Simulation summary

[r2SCAN+rVV10] Rb₂SnAs₂O₆ (R3̄m): bulk modulus = 72 GPa
[r²SCAN] Mg2CrNb2O8 (C2/c): bulk modulus = 140 GPa
[r2SCAN+rVV10] CsGa3(SeO3)2F6 (P63mc): bulk modulus = 45 GPa
[r²SCAN] spinel cobalt ferrite (Fd3̄m): bulk modulus = 177 GPa [observed: bulk modulus 185.7 GPa]
[r2SCAN+rVV10] LaAsP (P2₁/c): bulk modulus = 72 GPa
[r²SCAN] Sc₄AsS₃ (R3̄m): bulk modulus = 100 GPa
[r2SCAN+U] CaFeTeO₆ (C2): bulk modulus = 106 GPa
[r²SCAN] beta-NaFeO2-type lithium thioindate: bulk modulus = 40 GPa
[r²SCAN] Zr3FeCo8 (P-4m2): bulk modulus = 172 GPa
[r2SCAN+rVV10] MgAl₂GeN₄ (Pmn2₁): bulk modulus = 189 GPa
[r²SCAN] K₂HfO₃ (P6₃/mcm): bulk modulus = 86 GPa
[r²SCAN] Ca₄GeN₄ (P1̄): bulk modulus = 97 GPa